{"formula": "gaseous SbCl2(NHtBu)", "case": "name: (tert-butylamido)dichloroantimony", "xc": "G0W0@ωB97X-D3(BJ)//ωB97X-D3(BJ)", "remark": "not checked against measurements", "BE of occupied level 20 (levels counted from the highest, degeneracies grouped) [eV]": 24.3, "BE of occupied level 21 (levels counted from the highest, degeneracies grouped) [eV]": 24.4, "BE of occupied level 22 (levels counted from the highest, degeneracies grouped) [eV]": 25.2, "BE of occupied level 23 (levels counted from the highest, degeneracies grouped) [eV]": 27.8}
{"formula": "gaseous AlBr3(py)", "case": "name: tribromo(pyridine)aluminium", "xc": "G0W0@ωB97X-D3(BJ)//ωB97X-D3(BJ)", "remark": "not checked against measurements", "BE of occupied level 20 (levels counted from the highest, degeneracies grouped) [eV]": 30.9}
{"formula": "gaseous GeMe3(OPh)", "case": "name: trimethyl(phenoxy)germane", "xc": "G0W0@ωB97X-D3(BJ)//ωB97X-D3(BJ)", "remark": "not checked against measurements", "BE of occupied level 20 (levels counted from the highest, degeneracies grouped) [eV]": 22.3, "BE of occupied level 21 (levels counted from the highest, degeneracies grouped) [eV]": 23.0, "BE of occupied level 22 (levels counted from the highest, degeneracies grouped) [eV]": 23.3, "BE of occupied level 23 (levels counted from the highest, degeneracies grouped) [eV]": 26.0, "BE of occupied level 24 (levels counted from the highest, degeneracies grouped) [eV]": 30.7}